Calculated properties

amorphous InGaZnO4 of low density (5.24 g/cm³), O atom (bonded to 1 In, 1 Ga and 1 Zn at 1.83 to 2.07 Å), defect-free, quenched sample 7
functional: r2SCAN with semicore states
remark: such values missed their lab check; a learned potential made the glass
quadrupole coupling C_Q of ¹⁷O: 5.80 MHz